Calculated properties

Within HISS, interstitial O near the SiO2/4H-SiC interfaces on both polar faces (model 3) (SiO2/4H-SiC interface 1 (Si face, (0001)), 5.6 Å into the 4H-SiC, bonded to 1 C and 2 Si for q = +2, to 4 Si for q = -2) (remark: one site in one model; its depth differs with its charge; the same calculation in HSE06 missed its lab check) is found to have a +1/0 trap level above the valence band edge of 4H-SiC of 0.61 eV and a 0/-2 trap level above the valence band edge of 4H-SiC of 3.10 eV.